DFT results

Q: What does r2SCAN+D3 give for ZrCl3 (zirconium trichloride) (space group P6_3/mcm, hexagonal)?
A: The spin moment of zirconium is 0.10 μ_B.

Task: estimate the DFT-r2SCAN result for PtRhMg4Si2 (space group P-6m2, hexagonal).
Answer: main component Vzz of the EFG tensor at Pt 16.6 ×10²¹ V/m² and EFG asymmetry (Pt) 0.00

Q: What does DFT-r2SCAN give for Au2Cs4O (space group C2/m, monoclinic)?
A: The main component Vzz of the EFG tensor at Au is 4.00 ×10²¹ V/m², the EFG asymmetry (Au) is 0.12, the magnitude of CQ(Au) is 52.9 MHz and the highest ν_NQR(Au) is 26.5 MHz.

Q: What does r2SCAN+rVV10 give for HgRbCl3 (space group C2/m, monoclinic)?
A: The magnitude of CQ(Hg) is 242 MHz and the highest ν_NQR(Hg) is 139 MHz.

Task: estimate the r2SCAN + spin-orbit coupling result for GaFe14Ti (space group Cmmm, orthorhombic).
Answer: Ti orbital magnetic moment (spin quantization axis along b) -0.017 μ_B and local orbital moment on Ti for spin quantisation along the c axis -0.017 μ_B

Q: What does r2SCAN + spin-orbit coupling give for CrV4Ti (space group P2_1/m, monoclinic)?
A: The magnetocrystalline anisotropy constant is 0.059 MJ/m³ and the magnetic anisotropy energy (MAE) is 0.0063 meV per magnetic atom.

Q: What does r2SCAN+rVV10 give for TeS (space group P1, triclinic) (T = 300 K)?
A: The cubic anharmonicity of the forces at classical thermal amplitudes as a percentage of the harmonic term is 20, the percentage of the inverse lifetime of heat-carrying phonons due to four-phonon collisions is 8 and the coherence contribution to lattice thermal conductivity in percent is 5.

Task: estimate the r2SCAN + spin-orbit coupling result for TaS5 (space group P2_1/m, monoclinic) (remark: The undoped crystal's own electrons and holes change the coefficient by 10 μV/K or more up to 10²¹ per cm³ at 300 K, up to 10²¹ at 600 K and up to 10²¹ at 900 K, and the second set's often at heavier doping and lower temperature too. Those values, of which some even have their sign reversed, hang on the overlap, and on giving electrons and holes the same relaxation time. r2SCAN can close a real gap. HSE06 gives these bands no gap).
Answer: Seebeck coefficient α without doping (third most conductive axis, T = 600 K) -7 uV/K

Q: What does r2SCAN + spin-orbit coupling give for Pt2Co3V3 (space group Pmmm, orthorhombic)?
A: The magnetocrystalline anisotropy constant is 1.13 MJ/m³, the magnetic anisotropy energy (MAE) is 0.12 meV per magnetic atom, the anisotropy field is 11 T, the κ (magnetic hardness) is 4.51 and the theoretical limit of the magnetic energy product (BH)_max is 14 kJ/m³.

Q: What does vdW-DF-cx give for α-germanium telluride?
A: The C33 is 51.3 GPa, the C44 is 40.1 GPa and the C66 is 42.3 GPa.

Task: estimate the r2SCAN with HSE06 band edges result for W incorporated on the Ta sublattice (W_Ta) in TaGaSrO5 (space group C2/c, monoclinic).
Answer: emission FWHM at 300 K for hole capture in charge state 0 0.73 eV

Task: estimate the DFT-r2SCAN result for Au2TiAl (space group P4/mmm).
Answer: main component Vzz of the EFG tensor at Au -2.48 ×10²¹ V/m², EFG asymmetry (Au) 0.00, magnitude of CQ(Au) 32.8 MHz and highest ν_NQR(Au) 16.4 MHz

Task: estimate the r2SCAN+rVV10 result for Au(111) on LiGaO2(100).
Answer: separation between the metal and substrate slabs 2.57 angstrom

Q: What does r2SCAN + spin-orbit coupling give for p-type transport in Sn4Li5Na (space group R3m, rhombohedral) (remark: The undoped crystal's own electrons and holes change the coefficient by 10 μV/K or more up to 10²¹ per cm³ at 300 K, up to 10²¹ at 600 K and up to 10²¹ at 900 K, and the second set's often at heavier doping and lower temperature too. Those values, of which some even have their sign reversed, hang on the overlap, and on giving electrons and holes the same relaxation time. r2SCAN can close a real gap. HSE06 gives these bands no gap)?
A: The Seebeck coefficient (1e+21 cm⁻³ doping, 300 K) is -9 uV/K.

Q: What does r2SCAN with HSE06 band edges give for a vacant Cd site (Va_Cd) in Ba3CdTa2O9 (barium cadmium tantalate) (space group P-3m1, trigonal) (remark: further charges may be stable)?
A: The (2+/2−) transition level above the valence band is 1.19 eV and the (2+/2−) transition level below the conduction band is 3.90 eV.

Q: What does DFT-r2SCAN give for AlPtDy (space group Pnma, orthorhombic)?
A: The main component Vzz of the EFG tensor at Pt is 33.6 ×10²¹ V/m² and the EFG asymmetry (Pt) is 0.48.